Computed values

When Ag8 Rh1 (space group I4/mmm) is calculated with r²SCAN, the N(E) within ~0.2 eV of E_F is 0.360 states/eV per atom.
We ran HSE06+D3(BJ) on a neutral Se vacancy (site 3 of 4) in Ga3AlSe4 (space group P63mc) (48-atom cell, from the pure elements) (remark: doubtful: it includes the strain energy of another functional's geometry) and found that its energy of formation is 3.47 eV.